Computed values

With harmonic transition-state theory on r²SCAN+rVV10//rev-vdW-DF2, we obtain for the RuF5 + AlCl2 → RuF4 + AlCl2F reaction with all species adsorbed on Al/Ru-terminated RuAl(110) (remark: the same calculation in rev-vdW-DF2 missed its lab check on barriers; the slab's lower magnetic state isn't used) a log10 of the forward rate constant in site⁻¹ s⁻¹ at 200 °C and unit coverages of 8.8, a log10 of the forward rate constant in site⁻¹ s⁻¹ at 300 °C and unit coverages of 9.4 and a log10 of the forward rate constant in site⁻¹ s⁻¹ at 400 °C and unit coverages of 9.8.

Calculations on the recoil ejection of ZnF from the surface of hexagonal (wurtzite) ZnO(10-10), starting from the bare surface, with 2 F in place of O at 4.5 per nm² (kick along the outward normal to the group ZnF as a whole with ligands that it shared with its neighbours, which has 1 Zn-O, 4 Zn-F and 1 F-Zn bonds to the surface and whose Zn lies 0.88 Å below the highest atom, 1.34 nm² cell at 0 K, one trajectory after a recoil of 7.219 eV, the departing fragment being the kicked atoms with any ligands that hung on them, less any that have broken away) with r²SCAN molecular dynamics (remark: may be off, as the trajectory didn't conserve energy well) yield an out-of-plane kinetic energy of the departing fragment at 129.2 fs of 1.07 eV, an out-of-plane kinetic energy of the departing fragment at 164.12 fs of 0.79 eV, an out-of-plane kinetic energy of the departing fragment at 199.18 fs of 0.87 eV and an out-of-plane kinetic energy of the departing fragment at 235.18 fs of 0.94 eV.